Simulation summary

Im-3m Ta(110) on Pm-3m Ca3PN(110) by r2SCAN+rVV10 => shortest interatomic distance across the interface 1.95 angstrom, interface dipole 4.13 eV
InGaP (56.25% In)–InP heterointerface, coherently strained to (110)-oriented InP by HSE06 with spin–orbit coupling => barrier height for electrons going from In0.5625Ga0.4375P to InP 0.0351 eV, barrier height for holes going from In0.5625Ga0.4375P to InP 0.152 eV, theoretical energy gap of In0.5625Ga0.4375P 1.20 eV, theoretical energy gap of InP 1.38 eV